* Si(100)-2×1 fully covered by Br-Si-Si-Br dimers, one impact of a neutral 50 eV Ar atom, incident at 30° from the normal, on a line that passes 1.79 Å from Br 2.1 Å above the top and 1.40 Å from Si at the top, slab at 0 K: PBEsol molecular dynamics (remark: not checked against measurements; one trajectory, not a mean) kinetic energy retained by the reflected argon 1.42 eV, fraction of incident energy retained by the reflected Ar 2.8 %
* Zn-doped polar orthorhombic Hf0.5Zr0.5O2 (Pca2₁) with Zn on 3.12% of cation sites and charge-compensating vacancies on 1.56% of O sites, (111) film at +2% biaxial strain, one quasi-random Zr16Hf15ZnO63 cell, uniform polarization reversal through the tetragonal structure: HSE06 on r²SCAN+rVV10 geometries (remark: not checked against measurements; the tetragonal structure is distorted) ferroelectric switching energy barrier 31.8 meV per formula unit
* (Be, Hf)-codoped w-AlN with Be on 25% and Hf on 25% of cation sites, stress-free, one quasi-random Al24Be12Hf12N48 cell, uniform polarization reversal through the layered hexagonal structure: r²SCAN+rVV10 average volume per cation in the transition-state structure 20.96 Å3, axial ratio c/a at the transition state 1.313, calculated bandgap energy (at the transition state) 0.9 eV
* GaF3(01-12) (5-fold-coordinated site), reaction Ga* + 3 F* + NH3(g) → Ga vacancy + GaF2(NH2)(g) + HF(g) at a top Ga atom (originally bonded to 5 F), 2.01 nm² cell: rev-vdW-DF2//r²SCAN+rVV10 (remark: r2SCAN+rVV10 missed its lab check on which materials etch) energy of the overall reaction per atom removed 3.96 eV
* gaseous CoBr(CO)2, name: bromodicarbonylcobalt: binary-encounter-Bethe (BEB) theory on G0W0 levels//ωB97X-D3(BJ) (remark: not checked against measurements) 70 eV total electron ionisation (EI) cross-section 13.3 Å², 100 eV total electron ionisation (EI) cross-section 13.5 Å², 200 eV total electron ionisation (EI) cross-section 11.6 Å², 500 eV total electron ionisation (EI) cross-section 7.40 Å², 1000 eV total electron ionisation (EI) cross-section 4.66 Å²
* amorphous InGaZnO4 surface with 6.9 OH groups per nm², band of the O-H stretch of OH bonded to Ga and In (one mode per cell) at the reacting site before the step O-H* + MoO2Cl2 → O-MoO2Cl* + HCl, 1.2 nm² cell: DFT-PBEsol (remark: not checked against measurements; one small patch, and a learned potential made the glass) IR intensity per cell from the dynamic dipole normal to the surface 12 km/mol
* wurtzite AlN, gallium–lithium defect pair (Ga_{Al}–Li_{Al}), charge -2, atom: N with 2 Al at 1.81 Å, 1 Ga at 1.88 Å and 1 Li at 2.01 Å, 1.9 Å from the defect: DFT-r2SCAN ground-state partial charge on nitrogen from Bader analysis -2.13 e, Bader charge difference Δq of N (defective minus pristine crystal) 0.28 e
* Al(N(CH3)2)2(acac)(ads) on RuAl(110) (Al/Ru termination), acac: acetylacetonate: optB88-vdW//rev-vdW-DF2 (remark: the same calculation in rev-vdW-DF2 missed its lab check) ΔE_ads (negative for stable adsorption) -2.88 eV, ΔE_f (vs. Al(s), CH4(g), H2O(g), NH3(g), H2(g)) 3.45 eV
* a-Si3N4 with coverages of 4.3 nm⁻² for F and 4.3 nm⁻² for NH, etch step (*N)2(*NH)SiF + HF(g) + NH3(g) → (*N)2SiF2···*NH2 + NH3(g) (HF adding across the Si-N back bond (to *NH), with NH3 as the proton's relay), at the Si that starts bonded to F at 1.59, N at 1.69, N at 1.80 and N at 1.84 Å, 1.16 nm² cell: RPBE//r²SCAN+rVV10 (remark: r2SCAN+rVV10 missed its lab check on barriers; its edge-sharing tetrahedra may be unusually reactive; one patch of a glass that a learned potential made; one site of one small amorphous model; other bonds change too; the surface is metastable, as it has a lower form) E_a (from the adsorbed state) 0.64 eV, transition-state energy minus the sum of the isolated reactant energies -0.13 eV, reverse barrier from the adsorbed products 2.74 eV, effective barrier (largest energy rise from an earlier to a later state along the pathway, including desorption) 0.64 eV
* α-Ga2O3, carbon substituting for oxygen, charge -1, 1 unpaired electron, no free-carrier scattering, 1e20 defects/cm³: r²SCAN + T-matrix and Boltzmann transport (remark: this method missed its lab check on dopants that give free carriers; the defect's scattering is probably a little low; leaves out scattering by the defect's spin or reorientation; the change in the bonds probably reaches beyond the atoms calculated) lattice thermal conductivity perpendicular to the c axis at 300 K 15.2 W/(m·K), lattice thermal conductivity along the c axis at 300 K 16.0 W/(m·K)
* α-quartz SiO2, zirconium–vacancy defect pair (Zr_{Si}–Va_{O}), net spin 0 μB at charge 0 and 1 μB at charge -1: HISS (remark: this method missed its lab check) transition level ε(0/−) measured from the VBM 7.49 eV, transition level ε(0/−) measured down from the CBM 1.48 eV
* Mg-W co-doped m-Hf0.5Zr0.5O2 (P21/c), 6.25 cat% Mg and 6.25 cat% W, stress-free, one quasi-random Hf14Zr14Mg2W2O64 cell: r²SCAN+rVV10 (remark: not checked against measurements) minimum pseudocubic lattice parameter 5.095 angstrom, pseudocubic lattice parameter b_pc, with a_pc ≤ b_pc ≤ c_pc 5.180 angstrom, longest edge of the pseudocubic cell 5.262 angstrom